Formula & Space group & Case & Functional & Remark & Result \\
\hline
TiRuRhIn & F-43m & (1 1 0) surface, 6.6 Å thin film & r2SCAN meta-GGA & - & surface energy per unit area 2.03 J m-2 \\
Ba2BiTaO6 & C2/m & Ru substituting for Ta, 1 in 4 & N12 & - & calculated energy of the lowest unoccupied state relative to the highest occupied state 0.663 eV \\
YInSe3 & P21/m & (0 1 0) surface, 4.1 Å thin film & HSE12 & - & IP 6.55 eV \\
CaIrB & C2/m & - & r2SCAN+SOC & - & density of states N(E) averaged over approximately E_F ± 0.4 eV 0.281 states/eV per atom \\
CaSc4Zn5 & P4/mmm & (101) surface, 6.6 Å film & r2SCAN meta-GGA & - & density of states N(E) averaged over approximately E_F ± 0.2 eV 0.945 states/eV per atom \\
HfRhAl & Pnma & - & r2SCAN meta-GGA & - & volume 16.8 A^3/atom \\
Ta3TiMo5 & Cm & - & PET-OMat-S (machine-learned potential) & - & formation energy per atom -0.12 eV/atom \\
Zr4AgZn & P4/mmm & (1 1 0) surface, 6.9 Å thin film & r2SCAN+D3(BJ)-ATM & - & surface energy per unit area 1.97 J m-2 \\
RhZnSb & F-43m & Bi substituting for Sb, 1 in 8 & rMS-RPBEl & - & density of states N(E) averaged over approximately E_F ± 0.4 eV 0.541 states/eV per atom \\
CdHg4STe4 & Imm2 & - & DFT (PBEsol) & - & formation energy per atom -0.20 eV/atom \\
Fe4CoPt3 & I4/mmm & - & EAM (force field) & - & minimum optical phonon frequency ω_min at the Γ point (imaginary modes negative) 83.24 cm⁻¹ \\
Na2ZnSn2S6 & Fdd2 & Sb substituting for Sn, 1 in 8 & DFT (PBEsol) & - & calculated energy of the lowest unoccupied state relative to the highest occupied state 0.000 eV \\
KAsF6 & R-3m & (11-20) surface, 7.5 Å thin film & PET-MAD-S 1.6 (machine-learned potential) & - & surface energy per unit area 0.12 J m-2 \\
HfCoGe & P-62c & Ni replacing Co (Ni_{Co}) (next to 6 Ge and 3 Hf), 1/12 substitution & HSE06 hybrid DFT & - & density of states N(E) averaged over approximately E_F ± 0.4 eV 0.271 states/eV per atom \\
Ag6AsPO6 & R3 & - & r2SCAN meta-GGA & - & directionally averaged hole effective mass (harmonic mean) 0.838 m0; mixing enthalpy with respect to R3c Ag3AsO3 and R3c Ag3PO3 7.134 meV/atom \\
YRh7 & Fm-3m & Cu replacing Rh (Cu_{Rh}) (next to 12 Rh), 1/28 substitution & DFT-LDA & doubtful: it includes the strain energy of another functional's geometry & ΔE_sub 0.86 eV \\